{"compound": "clean Mo(110) surface", "system": "reaction C6H6N* + H2 → aniline + H* at a full inhibitor layer of aniline (bound by aniline → C6H6N* + ½ H2; 2.6 per nm²), 1.54 nm² periodic slab model", "method": "rev-vdW-DF2//r2SCAN+rVV10", "remark": "r2SCAN+rVV10 missed its lab check on layers' densities and losses; a higher saddle may lie on the way", "transition-state energy relative to the adsorbed state [eV]": 1.21, "apparent activation energy relative to the separated reactants [eV]": 1.14}
{"compound": "α-cristobalite SiO2(101) surface with 4.9 single silanol groups per nm²", "system": "band of the C-C stretch of CH bonded to two C and Hf (the higher in wavenumber of 2 such; 2 modes per cell) at the reacting site after the step O-Hf(C5H5)(NMe2)2* → O-HfH(C5H5)(NMe2)* + MeN=CH2 (earlier: HfCp(NMe2)3 binds at O-H and loses NMe2 as HNMe2), slab model with a cell area of 1.6 nm²", "method": "rev-vdW-DF2", "remark": "the product may have lower forms", "d_avg of the bonds involved in the stretching mode [angstrom]": 1.422}
{"compound": "β-gallium oxide", "space_group": "C2/m", "system": "O-site N, 3-coordinated O site next to two Ga_tet, net charge -1, free-carrier scattering not included, orientational average", "method": "PBEsol (partly with r2SCAN force constants) + T-matrix and Boltzmann transport", "remark": "the same calculation in r2SCAN missed its lab check on dopants that give free carriers; the defect's scattering is probably a little low", "defect density threshold for 10% suppression of κ_ph at room temperature [cm⁻³]": 3.6e+20}
{"compound": "gaseous octamethylcyclotetrasiloxane (OMCTS)", "system": "Si atom (bonded to 2 O and 2 C; one of 4 alike), free molecule", "method": "RPBE ΔSCF on r2SCAN+rVV10 geometries", "Si 2p3/2 core-electron binding energy (CEBE) relative to vacuum after calibration to a single measured line [eV]": 106.72, "Si 2p3/2 CLS relative to Si coordinated to 4 H in an isolated SiH4 molecule [eV]": -0.38}
{"compound": "fully H-covered Si(110) surface (one terminal H per first-layer Si)", "system": "band of the bend of SiH bonded to three Si (2 modes per cell) at the reacting site before the step Si-H* + HfCl4 → Si-HfCl3* + HCl, slab model with a cell area of 1.3 nm²", "method": "rev-vdW-DF2", "remark": "not checked against measurements", "IR band intensity per simulation cell (electric field along the surface normal) [km/mol]": 1.2}
{"compound": "a-Si:H with C_H = 10 at.% (simulation cell: H12Si108)", "system": "reaction Si-Si + H2O → Si-OH + H-Si of one molecule with one Si-Si bond, at one 2.37 Å bond picked as typical, with the attacked Si bonded to 4 Si, and the leaving Si to 4 Si at angles of 90°, 96° and 116° to the bond, at the transition state", "method": "r2SCAN+rVV10", "remark": "a learned potential made the glass; the highest of 2 saddles; a higher saddle may lie on the way", "imag. freq. (rest of host fixed) [cm-1]": 227, "distance between the attacked and leaving Si atoms [angstrom]": 3.14, "d(Si–O) between the attacked atom and the O from the molecule [angstrom]": 1.94, "separation between the incoming molecule's O and the transferred H [angstrom]": 1.00, "r(leaving Si···transferred H) [angstrom]": 2.47}
{"compound": "Co(CO)3(NO) adsorbed on the Co/Si-terminated CoSi(100) surface", "method": "rev-vdW-DF2", "remark": "a pose with a barely broken bond is lower; some starts fell apart, so it may be short-lived", "shortest Co–Si bond length between adsorbate and surface [angstrom]": 2.31, "shortest bond between an Co atom of the adsorbate and an Co atom of the surface [angstrom]": 2.63, "shortest C–Co bond length between adsorbate and surface [angstrom]": 1.82, "shortest N–Co bond length between adsorbate and surface [angstrom]": 1.85, "shortest O–Si bond length between adsorbate and surface [angstrom]": 1.79, "r_max(Co–C), adsorbate-internal bonds [angstrom]": 2.11}
{"compound": "O vacancy holding one H in amorphous In-Ga oxide (In:Ga = 1:5)", "system": "defect charge -1, H bridging In and Ga at 1.68 and 2.13 Å respectively, H to nearest O 2.42 Å", "method": "r2SCAN", "remark": "a learned potential made the glass; this method's wavenumbers just missed their lab check", "highest harmonic vibrational frequency of H [cm-1]": 1932, "Bader atomic charge of H [e]": -0.34}
{"compound": "first transition state in the aqueous cleavage of the Si-O bond of Si(OH)3-OH by F⁻", "system": "3 further explicit waters, etchant at 1 mol/L, associative path; at this point: Si-F forms", "method": "ωB97M-V/SMD//B3LYP-D4", "Si-O Wiberg bond order (bond to the leaving group)": 0.65, "partial charge on the central Si from IAO population analysis [e]": 1.90, "charge of the departing O atom in the intrinsic atomic orbital basis [e]": -0.95, "WBI of the forming Si–F bond": 0.24}
{"compound": "low-density a-InGaZnO4 model with ρ = 4.75 g·cm⁻³", "system": "Ga atom (neighbours O at 1.81, 1.82 and 1.92 Å; H at 1.65 Å; nearest metal In at 3.14 Å; 1.65 Å from the defect) at an O vacancy holding one H (charge +1; as H on metal; the missing O was bonded to 2 In and 1 Ga; nearest metals Ga at 1.7 Å, In at 2.0 Å, In at 2.4 Å, Ga at 3.3 Å and Zn at 3.8 Å)", "method": "LAK on r2SCAN geometries", "remark": "such values missed their lab check; a learned potential made the glass", "⁷¹Ga quadrupolar coupling constant C_Q [MHz]": 22.1, "electric field gradient asymmetry parameter": 0.48}
{"compound": "amorphous phase of In-Ga-Zn-O with 2:1:3 cation stoichiometry", "system": "O atom (bonded to 1 In and 3 Zn; 2.74 Å from the defect) at an O vacancy holding two H (charge 0; as two H on metals; the missing O was bonded to 1 In and 2 Zn; nearest metals Zn at 2.2 Å, In at 2.2 Å, Zn at 2.4 Å, In at 2.9 Å and Zn at 3.2 Å)", "method": "r2SCAN", "remark": "not checked against measurements; a learned potential made the glass; with the core hole its sign may differ", "O 1s XPS binding energy shift (initial-state approximation) referenced to the mean of all O sites in the defect-free film [eV]": -0.14, "initial-state ΔBE(O 1s) vs. the same atom without the defect [eV]": -0.05}
{"compound": "β-Si3N4", "space_group": "P63/m", "system": "As on Si's site, charge 0, spin 1/2, about Cs symmetry, nucleus: Si with 4 N at 1.68 to 1.73 Å, 3.02 Å from the atom with the most spin, mean of 2 alike", "method": "HSE06", "remark": "this charge is never the stable one; the isotropic part lacks core polarization", "²⁹Si HFC A_xx (principal value of smallest magnitude) [MHz]": -15.5, "middle principal silicon-29 HFC value by magnitude [MHz]": -15.5, "silicon-29 hyperfine interaction along the principal axis of strongest coupling [MHz]": -25.5}